Relaxed structures from a DFT study of a Ga vacancy near the interface of Al2SiO5 on GaN(0001)

They can include metastable forms and reference structures, such as a clean host or a free molecule. Learned potentials proposed many of the starting structures, and made any amorphous part.

A periodic cell (Al60Ga149H8N150O152Si30, charge +4, net moment 1 μB), relaxed in HSE06:
549
Lattice="11.037 11.47 0 -11.92 11.47 0 0.5053 -0.5656 23.5528" pbc="T T T"
N -8.339 12.394 0.042
N 3.142 12.393 0.042
N 0.466 1.667 0.093
N 2.685 3.962 0.084
N -3.414 5.541 0.087
N -1.204 7.836 0.059
N -4.248 8.597 0.059
N 7.234 8.607 0.062
N -10.497 10.137 0.064
N 0.987 10.125 0.056
N -2.1 10.865 0.082
N 9.372 10.87 0.102
N 0.026 13.13 0.073
N 2.259 15.43 0.105
N -3.837 17.016 0.077
N -1.641 19.314 0.086
Ga 3.618 7.525 0.515
Ga -3.461 12.192 0.481
Ga 8.004 12.172 0.54
Ga -6.536 12.952 0.487
Ga 4.935 12.969 0.495
Ga -4.342 15.193 0.53
Ga 3.188 19.007 0.54
Ga 1.392 5.289 0.598
Ga -1.615 6.001 0.602
Ga -4.793 6.822 0.63
Ga -5.633 9.83 0.564
Ga 5.84 9.827 0.572
Ga -8.67 10.555 0.602
Ga 2.806 10.555 0.597
Ga -1.234 14.466 0.65
Ga 7.118 15.209 0.591
Ga -7.418 15.969 0.555
Ga 4.071 15.981 0.576
Ga 0.987 16.77 0.646
Ga -2.043 17.475 0.626
Ga -5.215 18.289 0.609
Ga -0.782 3.009 0.685
Ga 0.572 8.323 0.65
Ga -2.546 9.074 0.722
Ga -11.817 11.379 0.739
Ga -0.337 11.376 0.719
Ga -9.674 13.662 0.697
Ga 1.797 13.661 0.699
Ga 0.142 19.8 0.673
Ga -2.983 20.548 0.737
N -3.887 3.737 2.549
N 3.603 7.563 2.52
N -5.635 9.878 2.535
N 5.843 9.879 2.545
N -3.452 12.154 2.475
N 8.023 12.15 2.515
N -6.527 12.909 2.479
N 4.953 12.915 2.486
N -4.322 15.204 2.513
N -7.417 15.952 2.537
N 3.169 19.03 2.543
N -0.791 2.979 2.625
N 1.415 5.288 2.57
N -1.657 6.034 2.571
N -4.76 6.806 2.591
N 0.558 8.326 2.592
N -2.533 9.092 2.643
N -8.729 10.616 2.568
N 2.755 10.615 2.567
N -0.347 11.372 2.642
N -9.631 13.661 2.627
N 1.851 13.657 2.628
N -1.232 14.446 2.601
N 4.07 15.961 2.556
N 0.984 16.763 2.599
N -2.097 17.507 2.587
N -5.187 18.279 2.574
N 0.113 19.801 2.609
N -11.833 11.379 2.661
N -2.977 20.569 2.66
Ga 4.943 6.283 3.065
Ga -6.086 14.687 3.131
Ga -2.574 2.465 3.193
Ga 2.739 3.995 3.168
Ga -0.344 4.77 3.219
Ga -3.437 5.528 3.189
Ga -6.538 6.285 3.169
Ga 1.873 7.053 3.206
Ga -1.208 7.811 3.229
Ga -4.326 8.59 3.202
Ga 7.155 8.594 3.192
Ga -7.402 9.336 3.175
Ga 4.074 9.338 3.158
Ga -10.48 10.112 3.246
Ga 0.999 10.109 3.232
Ga -2.131 10.891 3.216
Ga 9.346 10.895 3.249
Ga -5.206 11.651 3.16
Ga 6.265 11.66 3.181
Ga -8.278 12.389 3.193
Ga 3.203 12.393 3.201
Ga 0.085 13.164 3.246
Ga -3.009 13.927 3.161
Ga 5.383 14.696 3.179
Ga 2.31 15.465 3.195
Ga -0.778 16.232 3.216
Ga -3.872 16.984 3.16
Ga 1.44 18.531 3.241
Ga -1.648 19.283 3.241
Ga 0.527 1.698 3.264
N 4.949 6.288 5.027
N -6.537 6.287 5.135
N -7.412 9.351 5.146
N -5.208 11.66 5.133
N -3 13.927 5.128
N -6.092 14.707 5.12
N 5.387 14.693 5.145
N -3.889 16.99 5.148
N 0.542 1.698 5.219
N -2.557 2.458 5.158
N 2.752 3.998 5.162
N -0.329 4.761 5.172
N -3.429 5.526 5.153
N 1.888 7.052 5.179
N -1.192 7.823 5.187
N -4.32 8.595 5.162
N 7.146 8.582 5.176
N 4.078 9.333 5.154
N -10.5 10.119 5.2
N 0.996 10.108 5.192
N -2.114 10.884 5.169
N 9.353 10.886 5.205
N 6.276 11.648 5.151
N -8.293 12.403 5.161
N 3.197 12.385 5.175
N 0.095 13.157 5.197
N 2.295 15.454 5.162
N -0.794 16.23 5.173
N 1.416 18.531 5.192
N -1.666 19.295 5.197
Ga 4.522 4.542 5.646
Ga 6.676 6.785 5.645
Ga 3.672 7.536 5.679
Ga -4.32 15.191 5.738
Ga 0.091 -0.09 5.837
Ga 2.318 2.213 5.804
Ga -0.794 2.979 5.791
Ga -3.885 3.741 5.773
Ga 1.429 5.271 5.784
Ga -1.662 6.037 5.777
Ga -4.777 6.801 5.762
Ga -7.841 7.566 5.79
Ga 0.575 8.33 5.822
Ga -2.547 9.091 5.785
Ga 8.917 9.092 5.801
Ga -5.654 9.867 5.777
Ga 5.829 9.875 5.779
Ga -8.729 10.615 5.813
Ga 2.757 10.604 5.815
Ga -0.346 11.371 5.816
Ga -3.439 12.149 5.777
Ga 8.032 12.161 5.819
Ga -6.536 12.927 5.762
Ga 4.953 12.921 5.798
Ga 1.869 13.672 5.801
Ga -1.234 14.439 5.774
Ga 4.061 15.981 5.772
Ga 0.981 16.738 5.79
Ga -2.117 17.505 5.774
Ga 0.105 19.809 5.832
N -0.779 2.989 7.748
N -3.881 3.741 7.733
N 4.614 4.916 7.704
N 1.447 5.286 7.747
N -1.635 6.04 7.726
N 6.315 6.676 7.7
N -4.784 6.805 7.716
N 3.955 7.266 7.722
N -7.853 7.567 7.739
N -2.516 9.075 7.746
N -5.662 9.892 7.736
N 5.824 9.874 7.747
N -3.43 12.148 7.733
N -6.564 13.019 7.723
N -1.232 14.439 7.731
N -4.328 15.187 7.707
N 4.045 15.981 7.73
N 0.954 16.74 7.744
N -2.199 17.512 7.734
N 0.072 -0.084 7.809
N 2.347 2.278 7.789
N 0.682 8.302 7.795
N 8.854 9.054 7.77
N 2.791 10.525 7.797
N -8.747 10.633 7.785
N -0.336 11.349 7.787
N 8.036 12.156 7.789
N 4.95 12.914 7.762
N 1.867 13.647 7.774
N 0.081 19.826 7.795
N 4.964 6.283 7.914
Ga -3.431 5.551 8.302
Ga -4.321 8.588 8.342
Ga -5.22 11.69 8.325
Ga -0.81 16.226 8.348
Ga -3.96 16.956 8.308
Ga 0.526 1.718 8.393
Ga -2.544 2.489 8.382
Ga 2.762 4.081 8.403
Ga -0.329 4.767 8.363
Ga -6.547 6.287 8.396
Ga 1.984 6.992 8.427
Ga -1.157 7.812 8.357
Ga 7.073 8.582 8.377
Ga -7.421 9.331 8.414
Ga 4.144 9.275 8.441
Ga -2.124 10.854 8.403
Ga 9.331 10.864 8.441
Ga 6.271 11.663 8.409
Ga -8.288 12.404 8.403
Ga 3.201 12.367 8.397
Ga 0.082 13.152 8.376
Ga -2.977 13.917 8.354
Ga 5.371 14.727 8.362
Ga -6.087 14.789 8.35
Ga 2.291 15.467 8.38
Ga 1.427 18.528 8.378
Ga -1.689 19.286 8.375
Ga -10.507 10.142 8.473
Ga 1.003 10.111 8.463
N -3.395 5.571 10.23
N -3.922 16.99 10.238
N -2.523 2.518 10.348
N -0.277 4.783 10.318
N -1.114 7.814 10.296
N 7.098 8.543 10.298
N -4.336 8.577 10.28
N -5.232 11.706 10.252
N 0.049 13.156 10.339
N -2.983 13.944 10.319
N 5.371 14.739 10.312
N -6.147 14.752 10.286
N 2.275 15.475 10.348
N -0.794 16.226 10.304
N 1.421 18.531 10.308
N -1.675 19.271 10.321
N 0.498 1.714 10.358
N 2.773 4.029 10.35
N 2.019 7.049 10.376
N -7.428 9.299 10.364
N 4.093 9.268 10.377
N -2.174 10.852 10.379
N 9.291 10.865 10.432
N 6.258 11.654 10.389
N -8.307 12.378 10.374
N 3.186 12.385 10.362
N 4.486 17.733 10.358
N -10.54 10.178 10.487
N 0.971 10.153 10.474
Ga -3.885 3.827 10.845
O 4.959 6.251 10.795
Ga -4.344 15.193 10.811
Ga 2.282 2.206 10.87
Ga -1.641 6.058 10.851
Ga -4.77 6.791 10.885
Ga 6.762 6.788 10.932
Ga -5.65 9.874 10.876
Ga -3.493 12.159 10.932
Ga -6.552 12.914 10.919
Ga 4.933 12.961 10.939
Ga 1.825 13.678 10.878
Ga 0.97 16.776 10.938
Ga -2.129 17.489 10.853
Ga 0.103 19.793 10.922
Ga -0.768 3.039 10.991
Ga 1.456 5.301 10.989
Ga 0.626 8.31 10.959
Ga -2.563 9.013 10.971
Ga 8.89 9.029 11.017
Ga 5.832 9.867 10.995
Ga -0.446 11.404 11.032
Ga 8.013 12.228 10.989
Ga -1.227 14.462 10.966
Ga 4.036 15.984 11.037
Ga 4.489 4.451 11.105
Ga -8.696 10.569 11.107
Ga 2.784 10.606 11.06
Ga 11.03 11.436 11.072
Ga 3.17 18.993 11.098
Ga 3.675 7.597 11.234
H -2.45 8.633 12.447
H 8.848 8.689 12.52
O -5.533 10.322 12.594
O 2.221 2.143 12.728
O -3.928 3.9 12.692
O -1.642 5.727 12.697
O -4.619 6.448 12.669
O 1.744 13.552 12.735
O -4.478 15.184 12.672
O -2.28 17.036 12.69
O 0.352 19.629 12.726
O 1.139 8.113 12.764
O 5.878 9.624 12.812
O 3.28 10.371 12.788
O -3.629 12.502 12.801
O 7.836 12.654 12.841
O -6.539 13.25 12.792
O 4.979 13.281 12.798
O 0.694 16.931 12.834
O -4.962 18.01 12.776
O -0.445 0.507 12.929
O -0.325 3.25 12.88
O 4.125 4.171 12.932
O 1.317 5.51 12.89
O -8.298 10.361 12.881
O -0.892 11.868 12.859
O -0.866 14.631 12.874
O 3.684 15.62 12.89
O 3.056 18.552 12.869
O 3.901 7.273 13.159
Al -4.89 13.591 13.436
Al 6.601 13.836 13.393
Al -0.824 16.317 13.444
Al -3.911 16.688 13.397
Al 0.629 1.858 13.535
Al -0.269 4.925 13.485
Al -3.254 5.473 13.505
Al 0.127 13.245 13.515
Al -8.113 13.637 13.626
Al 3.368 13.656 13.609
Al -2.45 11.608 13.833
Al 1.69 18.086 13.802
Al 2.251 6.737 13.877
Al 5.712 7.172 13.894
O -3.36 10.038 13.962
O 8.182 10.36 14.022
Al 9.043 11.951 13.975
Si 0.549 8.81 14.136
Si -5.049 10.043 14.067
Si 6.569 9.965 14.204
O 1.139 10.302 14.171
Si -0.017 20.204 14.175
Al -5.152 7.018 14.283
Si 2.754 10.717 14.267
O -0.996 8.692 14.355
O -10.292 10.131 14.441
Si -8.736 10.721 14.372
Si 3.801 16.2 14.424
Si 4.265 4.708 14.475
O -1.574 20.075 14.496
O -3.382 7.005 14.639
O -5.553 8.63 14.626
O -8.609 12.297 14.603
O 2.985 12.265 14.573
O 5.521 5.648 14.736
O 6.873 8.382 14.731
O -2.651 4.481 14.843
Al -2.65 8.593 14.827
O 5.091 17.029 14.808
Al 8.742 8.939 14.958
O -3.498 16.465 15.033
O 2.979 5.515 15.12
O 1.225 7.625 15.11
O -5.443 11.194 15.107
O -4.741 13.93 15.075
O 6.6 13.878 15.069
O -7.826 14.672 15.133
O 3.591 14.689 15.105
O 2.491 16.968 15.084
O 0.677 18.973 15.053
O 0.756 1.767 15.208
O -0.233 5.334 15.248
O 0.298 13.235 15.192
O -0.867 16.779 15.182
O 5.934 10.91 15.292
O -2.231 12.171 15.404
O 3.276 9.953 15.594
O 9.183 12.431 15.595
O -7.972 10.256 15.802
Si -1.658 4.816 15.999
Si -2.272 16.368 16.014
O -2.799 9.25 16.381
Al -0.375 18.267 16.443
Al 0.135 6.815 16.457
O 8.774 9.491 16.527
Al 0.624 12.246 16.515
Al 1.109 0.884 16.592
Al -6.286 11.094 16.611
Si -5.2 13.907 16.577
Si 6.164 13.983 16.56
O 0.725 10.531 16.721
O -1.892 14.942 16.695
O -1.288 3.459 16.843
O -6.58 13 16.79
O 4.807 13.086 16.82
Al -8.256 13.905 16.806
Al 3.097 13.911 16.762
O -1.762 6.163 16.925
O -10.672 10.638 16.885
Al 5.666 11.393 16.941
O 1.364 14.971 16.932
O 1.852 3.536 16.977
Al 2.831 5.085 17.019
Al -2.459 12.624 16.994
Al 2.341 16.545 16.971
O -2.213 17.701 16.976
Al 2.795 10.589 17.166
O 2.26 12.388 17.216
Al 9.027 13.014 17.197
O -5.271 15.349 17.238
O -9.179 12.481 17.31
O 6.247 15.385 17.27
O 1.504 6.214 17.418
Al -8.794 10.656 17.376
O 1.005 17.667 17.395
O -0.714 19.689 17.387
O -0.26 8.17 17.468
O 7.111 12.876 17.468
O -4.127 13.04 17.521
Al -0.274 14.712 17.489
Al 0.308 3.288 17.692
O 3.925 6.607 17.684
O -4.782 6.759 17.722
O -4.914 10.12 17.723
O 3.59 15.392 17.719
O 3.43 18.091 17.69
O 4.07 3.915 17.754
O 6.765 6.826 17.813
Si -3.314 9.658 17.801
O -0.67 12.857 17.771
O -0.087 1.452 17.913
Si 0.468 9.481 17.929
O 6.68 10.144 17.946
Si 8.293 9.778 17.998
O 4.351 10.796 18.04
Si -0.009 20.951 17.977
O 2.106 9.119 18.136
Al -3.054 6.704 18.203
O -9.427 9.089 18.201
O -7.224 10.812 18.162
O -2.519 11.142 18.215
Al -3.439 18.217 18.315
Al 2.449 7.381 18.442
O 8.946 11.303 18.4
Al 1.951 18.811 18.445
Si -6.169 6.907 18.513
Si 5.342 6.888 18.54
Al -6.305 15.552 18.616
Al 5.126 15.581 18.605
O -3.028 8.408 18.783
O 8.586 8.452 18.863
O -2.321 2.517 19.04
O -0.621 15.533 18.979
O -0.125 4.096 19.168
O -2.64 5.264 19.209
O -6.499 8.319 19.246
Al 5.401 10.003 19.229
Al -6.009 10.061 19.192
O -0.111 10.299 19.16
Al -1.133 11.652 19.228
O -0.646 21.724 19.205
O 4.919 8.284 19.268
Al 10.401 11.715 19.293
O -3.059 16.754 19.272
Al -4.367 13.181 19.397
Al 7.097 13.201 19.413
Si -1.718 4.024 19.548
O -2.749 13.987 19.457
O 5.396 5.58 19.56
O -5.71 14.266 19.645
O 5.767 14.309 19.642
Si -2.107 15.525 19.603
O 4.92 17.075 19.554
O 2.081 6.968 20.032
O -4.805 11.528 19.954
O 1.616 18.432 20.047
O 6.58 11.62 20.067
O -0.788 0.954 20.948
O -1.206 12.372 20.886
O -6.14 10.031 21.065
O 5.328 9.987 21.073
O -1.393 3.715 21.177
O -1.712 15.266 21.23
O 1.43 2.561 21.303
O 2.312 4.725 21.29
O -2.106 7.292 21.304
O -3.447 9.834 21.348
O 8.004 9.834 21.334
O -10.198 11.097 21.331
O 1.327 11.093 21.341
O -4.246 13.434 21.346
O 7.336 13.581 21.268
O 0.998 14.042 21.342
O 1.886 16.204 21.337
O -2.536 18.753 21.332
O -5.151 7.515 21.365
O 6.348 7.485 21.357
O -8.57 9.044 21.387
O 2.913 9.007 21.392
O -7.305 14.106 21.419
O 4.195 14.136 21.422
Al 0.445 4.22 21.5
O -4.781 4.526 21.503
Al -5.836 5.897 21.516
Al 5.668 5.86 21.515
O 0.27 6.018 21.452
Si 2.405 6.354 21.479
O 4.047 6.658 21.516
Al -6.885 8.453 21.55
O 0.219 8.647 21.458
Si -4.727 10.785 21.472
Si 6.722 10.775 21.496
Al -2.461 13.614 21.505
Si -5.669 14.395 21.514
Si 5.827 14.452 21.499
O -5.22 15.94 21.507
O -0.132 17.503 21.502
Si 1.953 17.837 21.501
O 3.588 18.169 21.515
O -0.228 20.122 21.475
Al 4.591 8.414 21.564
Al 0.05 15.701 21.637
Al -2.002 2.12 21.699
Al -3.562 8.124 21.712
Al 7.925 8.124 21.718
Al 0.849 1.005 21.798
Al 3.05 3.215 21.787
Si -0.618 7.309 21.85
Si -9.976 9.591 21.841
Si 1.51 9.58 21.832
Al 0.408 12.46 21.763
Al 2.626 14.688 21.808
Si -1.047 18.782 21.881
H -2.972 4.981 22.621
H -1.585 10.217 22.618
H 9.884 10.228 22.637
H -7.889 11.824 22.576
H 3.585 11.827 22.577
H -3.363 16.468 22.61
N -4.743 11.119 23.249
N 6.728 11.122 23.261
N 2.299 6.514 23.361
N -2.446 13.403 23.416
N -5.602 14.149 23.418
N 5.896 14.155 23.4
N 1.868 17.996 23.39
N -2.019 1.919 23.53
N 0.184 4.155 23.479
N -6.014 5.716 23.542
N 5.474 5.71 23.546
N -6.857 8.745 23.512
N 4.623 8.735 23.513
N -0.226 15.64 23.549
